At the hybrid DFT (HSE06) level, HZO (P-4m2) shows a theoretical bandgap of 5.92 eV.